Computed values

crystal & space group & case & functional & remark & low-frequency dielectric constant & experimental value \\
\hline
hexagonal lanthanum oxide & - & biaxial ε∥ = +3%, (0001) plane & revPBE & - & 46.3 & unstrained La2O3 (P-3m1): static permittivity 30 (approximate) \\
SnGe2Si3N8 & Pm & at 10 GPa & PBEsol & - & 11.9 & - \\
hexagonal yttrium oxide & P-3m1 & biaxial ε∥ = +2%, (11-20) plane & PBEsol & - & 21.5 & unstrained Y2O3 (cubic, Ia-3): static permittivity 15 \\
diaspore (HAlO2) & - & - & PBE+D3(BJ) & - & 8.7 & - \\
wurtzite BP & P63mc & at 10 GPa & PBEsol & - & 9.5 & BP (cubic, F-43m) at ambient pressure: static permittivity 11 (298 K) \\
AlBO3 (aluminum orthoborate) & R-3c & in the GaBO3 lattice & PBE & - & 11.7 & - \\
Al3GaO6 & R3 & at 4 GPa & PBEsol & - & 10.9 & - \\
Li2SnN2 & P-3m1 & - & PBE & - & 18.2 & - \\
elpasolite Cs2LiYCl6 & Fm-3m & +2% uniaxial strain along [110], other dimensions held & PBEsol & - & 11.2 & - \\
antifluorite sodium oxide & - & biaxial ε∥ = +2.4%, (110) plane & PBE & - & 8.4 & unstrained Na2O (Fm-3m): static permittivity 15 (at 450 MHz) \\
YGaN2 & P3m1 & - & PBE & doubtful & 15.1 & - \\
titanium dioxide (anatase) & - & - & PBE & - & 59.4 & static permittivity 31 (anatase, average over directions) \\